monoclinic HfO2 in P21/c, Zr on Hf's site next to a vacancy of O, charge +1, spin 1/2, on the O site with 3 Hf at a mean 2.08 Å, about C1 symmetry, nucleus: Hf with 6 O at 2.03 to 2.22 Å, 3.43 Å from the atom with the most spin; PBEsol on HSE06 geometries (remark: the isotropic part lacks core polarization); isotropic component of the ¹⁷⁷Hf hyperfine tensor 61.7 MHz; ¹⁷⁷Hf dipolar HFC A_dip (A∥ = A_iso + 2A_dip) 9.10 MHz